Computed values

r2SCAN+rVV10 run on AlN(10-10) surface without adsorbates, neutral Y atom on Al's site, 1.23 nm² cell finished: mean length of the Y atom's bonds to the host (in the top atomic layer) = 2.36 Å, mean length of the Y atom's bonds to the host (in the second atomic layer) = 2.35 Å, mean length of the Y atom's bonds to the host (in the fourth atomic layer) = 2.32 Å, mean length of the Y atom's bonds to the host (in the sixth atomic layer) = 2.32 Å
r2SCAN+rVV10 run on clean InN(0001)-2×2 with In adatoms, neutral Y atom on In's site, 1.30 nm² cell finished: mean length of the Y atom's bonds to the host (in an adatom's place) = 2.68 Å, mean length of the Y atom's bonds to the host (in the top atomic layer (a site that bears an adatom)) = 2.48 Å, mean length of the Y atom's bonds to the host (in the top atomic layer (a threefold site)) = 2.22 Å, mean length of the Y atom's bonds to the host (in the third atomic layer) = 2.22 Å